Calculated properties

HSE06 on r2SCAN geometries run on low-density non-crystalline InGaZnO4 (mass density 5.53 g/cm³), Zn atom (bonded to 4 O; 3.60 Å from the defect) at an O vacancy (charge +2; the missing O was bonded to 3 In and 1 Ga; nearest metals Ga at 2.1 Å, In at 2.4 Å, In at 2.4 Å, In at 2.6 Å and In at 3.1 Å) (remark: such values missed their lab check; a learned potential made the glass) finished: quadrupole coupling C_Q of ⁶⁷Zn = 13.8 MHz